Simulation summary

B3 AlAs, interstitial Na atom, in the growth that favours it most, with chemical potentials relative to the elements of -0.49 eV for Na
functional: r2SCAN with HSE06 band edges
remark: a lower state may be missing; not checked against measurements
defect formation energy at the valence band maximum (q = +1): 0.21 eV
formation energy with the Fermi level at midgap: 1.25 eV

sinoite (Si2ON2), K dopant on a Si site, in the growth that favours it most, with chemical potentials relative to the elements of -1.05 eV for K and -1.6 eV for Si
functional: r2SCAN with HSE06 band edges
remark: not converged with the cell's size; an unsure finite-size correction; not checked against measurements
defect formation energy at the valence band maximum (q = +3): 7.91 eV
defect formation energy at the valence band maximum (q = -3): 18.27 eV